Computed values

When H2 adsorbed on a full inhibitor layer of butyltrihydroxysilane (bound by Si(nBu)(OH)3 + OH* → SiC4H11O3* + H2O; 3.6 per nm²) on amorphous Al2O3 with 7.2 OH/nm² (slab cell with a surface area of 1.11 nm²) is calculated with r2SCAN+rVV10 (remark: one patch of a glass that a learned potential made; the slab has a lower form), the change in the cell's dipole moment on adsorption (positive if its positive end points outward) is 0.00 e Å, the zero-point correction to the adsorption energy is 0.04 eV and the harmonic entropy of adsorption (250 °C, 1 bar) is -60 J/(mol K).

When H2 adsorbed on β-Si3N4(0001) with 6.0 OH and 6.0 NH per nm², carrying the product of O-H* + RuCpEt(CO)2 → O-Ru(C5H5)(CO)2* + C2H6 (1.50 nm² cell) is calculated with r2SCAN+rVV10 (remark: the slab has a lower form), the change in the cell's dipole moment on adsorption (positive if its positive end points outward) is -0.01 e Å, the zero-point correction to the adsorption energy is 0.06 eV and the harmonic entropy of adsorption (250 °C, 1 bar) is -74 J/(mol K).